crystal & symmetry & functional & result \\
\hline
C$_{4}$H$_{10}$O$_{3}$S & P2$_{1}$/c & r2SCAN+rVV10 & electrons per atom (filled shells, C 2p) 2.9; band centre from the valence band top (filled shells, C 2p) -5.10 eV; electrons per atom (filled shells, H 1s) 0.6; band centre from the valence band top (filled shells, H 1s) -5.43 eV; electrons per atom (filled shells, O 2p) 4.8; band centre from the valence band top (filled shells, O 2p) -3.21 eV \\
Re3Se4Cl & P-1 & r2SCAN+rVV10 & electrons per atom (filled shells, Re 5d) 5.6; band centre from the valence band top (filled shells, Re 5d) -3.24 eV; electrons per atom (filled shells, Se 4p) 4.3; band centre from the valence band top (filled shells, Se 4p) -3.27 eV; electrons per atom (filled shells, Cl 3p) 5.4; band centre from the valence band top (filled shells, Cl 3p) -2.60 eV \\
Zr3PdPt2Ga2Al & Amm2 & r2SCAN & electrons per atom (filled shells, Ga 4s) 1.2; band centre from the Fermi level (filled shells, Ga 4s) -7.15 eV; electrons per atom (filled shells, Ga 4p) 2.4; band centre from the Fermi level (filled shells, Ga 4p) -3.19 eV; electrons per atom (filled shells, Al 3p) 2.3; band centre from the Fermi level (filled shells, Al 3p) -3.26 eV \\
Rb$_{2}$HfMoN$_{4}$ & I$\bar{4}$ & r2SCAN & electrons per atom (filled shells, Rb 4p) 6.0; band centre from the valence band top (filled shells, Rb 4p) -10.93 eV; electrons per atom (filled shells, Hf 5d) 2.2; band centre from the valence band top (filled shells, Hf 5d) -2.55 eV; electrons per atom (filled shells, Mo 4d) 3.8; band centre from the valence band top (filled shells, Mo 4d) -3.59 eV \\
Er3Pt2Ga9 & Immm & r2SCAN & electrons per atom (filled shells, Er 5d) 2.2; band centre from the Fermi level (filled shells, Er 5d) -2.78 eV; electrons per atom (filled shells, Pt 5d) 8.9; band centre from the Fermi level (filled shells, Pt 5d) -4.01 eV; electrons per atom (filled shells, Ga 4s) 1.0; band centre from the Fermi level (filled shells, Ga 4s) -7.16 eV \\
Ba$_{2}$Pd$_{4}$ZnIn$_{3}$ & P$\bar{4}$m2 & r2SCAN & electrons per atom (filled shells, In 5s) 1.4; band centre from the Fermi level (filled shells, In 5s) -5.56 eV; electrons per atom (filled shells, In 5p) 2.2; band centre from the Fermi level (filled shells, In 5p) -2.35 eV \\
spinel ZnCr2S4 & Fd-3m & r2SCAN & electrons per atom (filled shells, Zn 3d) 10; band centre from the valence band top (filled shells, Zn 3d) -6.64 eV; electrons per atom (filled shells, Cr 3d) 4.7; band centre from the valence band top (filled shells, Cr 3d) -2.06 eV; electrons per atom (filled shells, S 3p) 4.8; band centre from the valence band top (filled shells, S 3p) -2.93 eV \\
AlCr$_{4}$S$_{8}$ & F$\bar{4}$3m & r2SCAN & electrons per atom (filled shells, Al 3p) 1.5; electrons per atom (filled shells, Cr 3d) 4.7; band centre from the Fermi level (filled shells, Cr 3d) -2.25 eV; electrons per atom (filled shells, S 3p) 4.6; band centre from the Fermi level (filled shells, S 3p) -3.05 eV \\
PON$_{3}$F$_{2}$ & P$\bar{1}$ & r2SCAN+rVV10 & electrons per atom (filled shells, P 3p) 1.2; band centre from the valence band top (filled shells, P 3p) -6.46 eV; electrons per atom (filled shells, O 2p) 4.9; band centre from the valence band top (filled shells, O 2p) -1.89 eV; electrons per atom (filled shells, N 2p) 3.2; band centre from the valence band top (filled shells, N 2p) -4.22 eV \\
Ba$_{7}$CoV$_{6}$O$_{21}$Cl$_{4}$ & Cmcm & r2SCAN+U & electrons per atom (filled shells, O 2p) 4.9; band centre from the valence band top (filled shells, O 2p) -2.47 eV; electrons per atom (filled shells, Cl 3p) 5.8; band centre from the valence band top (filled shells, Cl 3p) -1.27 eV \\
Ag$_{5}$Au$_{12}$Al$_{2}$ & Immm & r2SCAN & electrons per atom (filled shells, Ag 4d) 9.9; band centre from the Fermi level (filled shells, Ag 4d) -4.68 eV; electrons per atom (filled shells, Au 5d) 9.7; band centre from the Fermi level (filled shells, Au 5d) -4.57 eV; electrons per atom (filled shells, Al 3p) 2.5; band centre from the Fermi level (filled shells, Al 3p) -4.38 eV \\
CaOsO3 & Pnma & r2SCAN & electrons per atom (filled shells, Os 5d) 5.7; band centre from the Fermi level (filled shells, Os 5d) -4.02 eV; electrons per atom (filled shells, O 2p) 5.1; band centre from the Fermi level (filled shells, O 2p) -5.19 eV \\